DFT results

* gaseous GeF4(PH3), name: tetrafluoro(phosphine)germanium: ωB97M-V without VV10//ωB97X-D3(BJ) (remark: not checked against measurements) mean static electronic polarizability volume α′ 8.53 Å³
* gaseous HfH(NMe2)2, name: bis(dimethylamido)hydridohafnium: ωB97M-V without VV10//ωB97X-D3(BJ) (remark: not checked against measurements) mean static electronic polarizability volume α′ 19.3 Å³
* gaseous Ge(SMe)4, name: tetrakis(methanethiolato)germane: ωB97M-V without VV10//ωB97X-D3(BJ) (remark: not checked against measurements) mean static electronic polarizability volume α′ 24.9 Å³
* gaseous GeH3(SiH3), name: (silyl)germane: ωB97M-V without VV10//ωB97X-D3(BJ) (remark: not checked against measurements) mean static electronic polarizability volume α′ 9.74 Å³
* gaseous SnH2, name: tin dihydride: ωB97M-V without VV10//ωB97X-D3(BJ) (remark: not checked against measurements) mean static electronic polarizability volume α′ 7.22 Å³
* gaseous ReO2Cl2, name: dichlorodioxorhenium: ωB97M-V without VV10//ωB97X-D3(BJ) (remark: not checked against measurements) mean static electronic polarizability volume α′ 10.6 Å³
* gaseous SeH(CF3), name: hydrido(trifluoromethyl)selenium: ωB97M-V without VV10//ωB97X-D3(BJ) (remark: not checked against measurements) mean static electronic polarizability volume α′ 6.62 Å³
* gaseous HfCl4(thf), name: tetrachloro(tetrahydrofuran)hafnium: ωB97M-V without VV10//ωB97X-D3(BJ) (remark: not checked against measurements) mean static electronic polarizability volume α′ 21.4 Å³
* gaseous TaF4(NCO), name: tetrafluoro(isocyanato)tantalum: ωB97M-V without VV10//ωB97X-D3(BJ) (remark: not checked against measurements) mean static electronic polarizability volume α′ 9.40 Å³
* gaseous SnCl2(OH)2, name: dichlorodihydroxotin: ωB97M-V without VV10//ωB97X-D3(BJ) (remark: not checked against measurements) mean static electronic polarizability volume α′ 10.8 Å³
* gaseous Ga(O2CH), name: (formato)gallium: ωB97M-V without VV10//ωB97X-D3(BJ) (remark: not checked against measurements) mean static electronic polarizability volume α′ 7.42 Å³
* gaseous SiH2(iPr), name: dihydrido(isopropyl)silicon: ωB97M-V without VV10//ωB97X-D3(BJ) (remark: not checked against measurements) mean static electronic polarizability volume α′ 10.7 Å³
* gaseous Y(EtCp), name: (ethylcyclopentadienyl)yttrium: ωB97M-V without VV10//ωB97X-D3(BJ) (remark: not checked against measurements; a ground state's spin is unsure) mean static electronic polarizability volume α′ 30.7 Å³
* gaseous Mn(CO)5, name: pentacarbonylmanganese: ωB97M-V without VV10//ωB97X-D3(BJ) (remark: not checked against measurements) mean static electronic polarizability volume α′ 16.1 Å³
* gaseous AlMeCl, name: chloro(methyl)aluminium: ωB97M-V without VV10//ωB97X-D3(BJ) (remark: not checked against measurements) mean static electronic polarizability volume α′ 9.68 Å³
* gaseous BMeEt, name: ethyl(methyl)boron: ωB97M-V without VV10//ωB97X-D3(BJ) (remark: not checked against measurements) mean static electronic polarizability volume α′ 8.94 Å³
* gaseous OCH2CF3, name: 2,2,2-trifluoroethoxyl radical: ωB97M-V without VV10//ωB97X-D3(BJ) (remark: not checked against measurements) mean static electronic polarizability volume α′ 5.00 Å³
* gaseous Fe(CO)4, name: tetracarbonyliron: ωB97M-V without VV10//ωB97X-D3(BJ) (remark: not checked against measurements; a ground state's spin is unsure) mean static electronic polarizability volume α′ 14.2 Å³
* gaseous SbH, name: antimony monohydride: ωB97M-V without VV10//ωB97X-D3(BJ) (remark: not checked against measurements) mean static electronic polarizability volume α′ 6.81 Å³
* gaseous TeH(iPr), name: hydrido(isopropyl)tellurium: ωB97M-V without VV10//ωB97X-D3(BJ) (remark: not checked against measurements) mean static electronic polarizability volume α′ 12.1 Å³
* gaseous InMe2Cl, name: chlorodimethylindium: ωB97M-V without VV10//ωB97X-D3(BJ) (remark: not checked against measurements) mean static electronic polarizability volume α′ 11.5 Å³
* gaseous HfCpMe3, name: (cyclopentadienyl)trimethylhafnium: ωB97M-V without VV10//ωB97X-D3(BJ) (remark: not checked against measurements) mean static electronic polarizability volume α′ 19.6 Å³
* gaseous GeH3(CF3), name: (trifluoromethyl)germane: ωB97M-V without VV10//ωB97X-D3(BJ) (remark: not checked against measurements) mean static electronic polarizability volume α′ 7.14 Å³
* gaseous ZrH2F, name: fluorodihydridozirconium: ωB97M-V without VV10//ωB97X-D3(BJ) (remark: not checked against measurements) mean static electronic polarizability volume α′ 8.47 Å³
* gaseous PdF3, name: palladium trifluoride: ωB97M-V without VV10//ωB97X-D3(BJ) (remark: not checked against measurements) mean static electronic polarizability volume α′ 5.66 Å³
* gaseous NiCl2(SMe2), name: dichloro(dimethyl sulfide)nickel: ωB97M-V without VV10//ωB97X-D3(BJ) (remark: not checked against measurements) mean static electronic polarizability volume α′ 15.2 Å³
* gaseous CrO2Br2, name: dibromodioxochromium: ωB97M-V without VV10//ωB97X-D3(BJ) (remark: not checked against measurements) mean static electronic polarizability volume α′ 12.6 Å³
* gaseous GaMe2I, name: iododimethylgallium: ωB97M-V without VV10//ωB97X-D3(BJ) (remark: not checked against measurements) mean static electronic polarizability volume α′ 13.6 Å³
* gaseous ClF4, name: chlorine tetrafluoride: ωB97M-V without VV10//ωB97X-D3(BJ) (remark: not checked against measurements) mean static electronic polarizability volume α′ 5.11 Å³
* gaseous IrOF3, name: trifluorooxoiridium: ωB97M-V without VV10//ωB97X-D3(BJ) (remark: not checked against measurements) mean static electronic polarizability volume α′ 6.31 Å³
* gaseous SiEtF2, name: ethyldifluorosilicon: ωB97M-V without VV10//ωB97X-D3(BJ) (remark: not checked against measurements) mean static electronic polarizability volume α′ 8.05 Å³
* gaseous HfClBr2, name: dibromochlorohafnium: ωB97M-V without VV10//ωB97X-D3(BJ) (remark: not checked against measurements) mean static electronic polarizability volume α′ 14.8 Å³